Computed values

Calculations on Ni3PtBe4 in Im-3m with r2SCAN meta-GGA yield a density of 8.95 g/cm³, a cohesive energy of 4.88 eV/atom and a states at Fermi level of 0.353 per eV per atom.

With optB86b-vdW, we obtain for Te<sub>2</sub>I in Pmmm a density of 6.16 g/cm³, an energy above competing phases of 82 meV/atom and a states at Fermi level of 0.52 per eV per atom. As measured, Te2I (Pnma) has a density of 5.88 g/cm³ (single crystal, X-ray density, X-ray diffraction).

Calculations on KSn2S4 in R-3m with r2SCAN+rVV10 yield a density of 3.58 g/cm³, an energy above competing phases of 47 meV/atom, a cohesive energy of 3.62 eV/atom and a states at Fermi level of 0.33 per eV per atom.

With r2SCAN meta-GGA, we obtain for NbNaN<sub>2</sub> in R-3m a density of 4.98 g/cm³ and an energy above competing phases of -142 meV/atom.

With r2SCAN+D4, we obtain for Hg4ZrCl5 in Cmmm a density of 5.91 g/cm³, an energy above competing phases of 56 meV/atom and a states at Fermi level of 0.08 per eV per atom.

Calculations on monoclinic AlNbO4 in C2/m with r2SCAN meta-GGA yield a density of 4.33 g/cm³, an energy above competing phases of -27 meV/atom and a cohesive energy of 6.64 eV/atom.

With r2SCAN meta-GGA, we obtain for inverse perovskite InLa<sub>3</sub>N a density of 6.67 g/cm³, an energy above competing phases of -79 meV/atom, a cohesive energy of 4.83 eV/atom and a states at Fermi level of 0.44 per eV per atom. Measurements on it find a density of 6.821 g/cm³ (cubic, calculated from X-ray lattice parameter).

Calculations on Ga<sub>3</sub>Zn<sub>3</sub>Zr<sub>2</sub> in Fmmm with r2SCAN meta-GGA yield a density of 7.43 g/cm³, an energy above competing phases of -12 meV/atom, a cohesive energy of 3.55 eV/atom and a states at Fermi level of 0.25 per eV per atom.

Calculations on AlBeRhLi in F-43m with DFT (PBE) yield a density of 4.97 g/cm³, an energy above competing phases of 90 meV/atom, a cohesive energy of 4.11 eV/atom and a states at Fermi level of 0.36 per eV per atom.

With r2SCAN meta-GGA, we obtain for Ir<sub>6</sub>TiHf in P4/mmm a density of 19.35 g/cm³, an energy above competing phases of 5 meV/atom, a cohesive energy of 7.53 eV/atom and a states at Fermi level of 0.67 per eV per atom.

Calculations on Be<sub>2</sub>Ti<sub>3</sub>B<sub>4</sub>C<sub>2</sub> in P-3m1 with r2SCAN meta-GGA yield a density of 4.13 g/cm³, an energy above competing phases of 42 meV/atom, a cohesive energy of 6.43 eV/atom and a states at Fermi level of 0.27 per eV per atom.

With r2SCAN+rVV10, we obtain for SrSn2Se4 in Ama2 a density of 5.18 g/cm³, an energy above competing phases of 32 meV/atom and a cohesive energy of 3.79 eV/atom. As measured, SrSn2Se4 (orthorhombic) has a density of 5.245 g/cm³ (calculated from X-ray cell).

Calculations on Sn<sub>3</sub>AuBa in I4mm with r2SCAN meta-GGA yield a density of 8.02 g/cm³, an energy above competing phases of -18 meV/atom, a cohesive energy of 3.61 eV/atom and a states at Fermi level of 0.23 per eV per atom.

Calculations on Ca<sub>5</sub>AsCl<sub>7</sub> in R-3m with r2SCAN meta-GGA yield a density of 2.28 g/cm³, an energy above competing phases of 18 meV/atom and a cohesive energy of 4.22 eV/atom.

Calculations on Hg<sub>3</sub>Cs<sub>2</sub>I<sub>8</sub> in Cm with r2SCAN+rVV10 yield a density of 5.43 g/cm³, an energy above competing phases of -1 meV/atom and a cohesive energy of 1.99 eV/atom. When it is measured, the density is 5.14 g/cm³ (single crystal).

Calculations on Ba<sub>2</sub>NBr in P-3m1 with r2SCAN+rVV10 yield a density of 5.46 g/cm³, an energy above competing phases of -58 meV/atom and a cohesive energy of 4.18 eV/atom.

With r2SCAN meta-GGA, we obtain for Cs3LiO in P63/mcm a density of 2.33 g/cm³, an energy above competing phases of 131 meV/atom, a cohesive energy of 2.12 eV/atom and a states at Fermi level of 0.52 per eV per atom.

Calculations on HgC2O2F3 in P-1 with r2SCAN+rVV10 yield a density of 4.81 g/cm³, an energy above competing phases of 159 meV/atom and a cohesive energy of 4.41 eV/atom.

With r2SCAN meta-GGA, we obtain for Cu<sub>8</sub>KSe<sub>8</sub> in Cmmm a density of 5.29 g/cm³, a cohesive energy of 3.36 eV/atom and a states at Fermi level of 0.63 per eV per atom.

With r2SCAN+rVV10, we obtain for NbBr<sub>2</sub>F in C2/m a density of 4.77 g/cm³ and a cohesive energy of 4.41 eV/atom.

Calculations on LaKCs<sub>2</sub>F<sub>6</sub> in Fm-3m with r2SCAN meta-GGA yield a density of 4.05 g/cm³, an energy above competing phases of 34 meV/atom and a cohesive energy of 4.67 eV/atom.

With r2SCAN meta-GGA, we obtain for MnP-type RuAs a density of 9.60 g/cm³, an energy above competing phases of 32 meV/atom, a cohesive energy of 4.89 eV/atom and a states at Fermi level of 0.18 per eV per atom.

With r2SCAN meta-GGA, we obtain for CaAl3B in I4mm a density of 2.66 g/cm³, an energy above competing phases of 135 meV/atom and a states at Fermi level of 0.17 per eV per atom.

With r2SCAN meta-GGA, we obtain for PbTh<sub>2</sub> in P6<sub>3</sub>/mmc a density of 11.98 g/cm³, a cohesive energy of 5.21 eV/atom and a states at Fermi level of 0.501 per eV per atom.